DFT results

Compound & Space group & Theory & Cell volume per atom [Å^3/atom] \\
\hline
Cd2Zn2S3Se & #160 & PET-MAD-S 1.6+D3(BJ) (machine-learned potential) & 22.8 \\